DFT results

r2SCAN on r2SCAN+rVV10 geometries gives a freestanding (001)-oriented ZrO2 thin film 12 cation layers thick, cut from the ferroelectric orthorhombic Pca2_1 phase (polar axis c, 1×2 cell, with 1 × (O²⁻ added on the positive face and O²⁻ taken off on the negative face) per 53 Å² cell) (remark: not checked against measurements) a surface energy per unit area (mean of both faces) of 1.88 J/m², a ΔE vs. bulk monoclinic (P21/c) of 310.9 meV per cation, a total energy of the corresponding bulk phase relative to the bulk m-phase (P21/c) of 50.0 meV per cation and a vacuum level difference between the polar faces (positive minus negative) of -0.23 eV.

r2SCAN+rVV10 gives anatase TiO2 (112) (bulk I41/amd, free-standing slab, 6 cation layers) (with 1 H2O taken up on each face per 29 Å² cell) (remark: this method missed its lab check) a surface energy per unit area (mean of both faces, relative to the crystal and free H2O at 0 K) of 0.42 J/m² and an adsorption energy per H2O relative to the bare film (negative if favorable) of -1.389 eV.

HSE06 on r2SCAN+rVV10 geometries predicts that a substrate-free HfO2 film 2 cation layers thick, cut parallel to the (010) plane of the non-polar Pbcn crystal (indexed on a 4.9 × 5.7 × 5.2 Å cell, bare) (remark: not checked against measurements) has a surface energy per unit area (mean of both faces) of 1.35 J/m², a ΔE vs. bulk monoclinic (P21/c) of 1143.3 meV per cation, a total energy of the corresponding bulk phase relative to the bulk m-phase (P21/c) of 65.5 meV per cation and an absolute vacuum-level difference between the two surfaces of 0.00 eV.

rev-vdW-DF2 gives the (10-11) WAl5 surface (P6_322, No. 182) (outer planes as cut: Al/Al/Al/W at depths of 0.0/0.3/0.7/1.0 Å) (remark: not checked against measurements; the surface reconstructs far from this termination) a surface energy per unit area (at mid-range chemical potentials) of 1.75 J/m², a surface energy per unit area (Al-poor limit) of 1.72 J/m² and a surface energy per unit area (Al-rich limit) of 1.79 J/m².

one-shot HSE06 on r2SCAN+rVV10 orbitals and geometries gives a freestanding (001)-oriented Hf0.5Zr0.5O2 thin film 6 cation layers thick, cut from the ferroelectric orthorhombic Pca2_1 phase (polar axis c, Hf and Zr in alternate planes, with 1 × (OH⁻ added on the positive face and H⁺ added on the negative face) per 26 Å² cell) (remark: not checked against measurements) a surface energy per unit area (mean of both faces, relative to the crystal and free H2O at 0 K) of 1.21 J/m², an energy above the monoclinic bulk (space group P21/c), with H2O referenced to the free molecule at 0 K of 400.6 meV per cation and a total energy of the corresponding bulk phase relative to the bulk m-phase (P21/c) of 66.7 meV per cation.

rev-vdW-DF2 predicts that the (110) platinum silicide surface (Pnma, No. 62) (outer planes as cut: Pt2/Si/Si/Pt at depths of 0.0/0.6/1.0/1.5 Å, axes: 5.7 × 3.6 × 6.0 Å) (remark: not checked against measurements) has a surface energy per unit area (at mid-range chemical potentials) of 1.71 J/m², a surface energy per unit area (Si-poor limit) of 1.61 J/m² and a surface energy per unit area (Si-rich limit) of 1.82 J/m².

LDA on rescaled PBEsol geometries gives the (10-12) ruthenium metal surface (P6_3/mmc, No. 194) (unreconstructed, terrace ending in a close pair of planes, vicinal to (10-11), lowest-energy edge termination in PBEsol, whose least coordinated atom is Ru with 7 neighbours) (remark: not checked against measurements) a surface energy per unit area of 3.75 J/m².

r2SCAN+rVV10//rev-vdW-DF2 predicts that the (011) nickel monosilicide surface (Pnma, No. 62) (outer planes as cut: Si2/Si2/Ni2/Ni2 at depths of 0.0/1.0/1.7/2.1 Å, axes: 5.2 × 3.4 × 5.6 Å) (remark: not checked against measurements; the surface reconstructs far from this termination) has a surface energy per unit area (at mid-range chemical potentials) of 2.10 J/m².

r2SCAN+rVV10//rev-vdW-DF2 predicts that the (100) Rh2Si surface (Pnma, No. 62) (outer planes as cut: Rh/Rh/Rh/Rh at depths of 0.0/0.7/1.0/1.7 Å, axes: 5.5 × 3.9 × 7.4 Å) (remark: not checked against measurements) has a surface energy per unit area (at mid-range chemical potentials) of 3.29 J/m².

LDA on rescaled PBEsol geometries predicts that the (7 -1 1) face of iridium (Fm-3m, No. 225) (unreconstructed, vicinal to (100)) (remark: not checked against measurements) has a surface energy per unit area of 3.52 J/m².

r2SCAN+rVV10//rev-vdW-DF2 gives the (110) hafnium monosilicide surface (Pnma, No. 62) (outer planes as cut: Si/Hf/Hf/Si at depths of 0.0/0.4/0.9/1.4 Å, axes: 6.9 × 3.8 × 5.2 Å) (remark: not checked against measurements) a surface energy per unit area of 2.17 J/m².

LDA on rescaled PBEsol geometries gives the (6 -1 1) face of ruthenium aluminide (Pm-3m, No. 221) (unreconstructed, vicinal to Al-ended (100), lowest-energy edge termination in PBEsol at midway chemical potentials, whose least coordinated atom is Al with 6 neighbours, stoichiometric) (remark: not checked against measurements) a surface energy per unit area (chemical potentials midway between the pure elements' limits) of 1.74 J/m².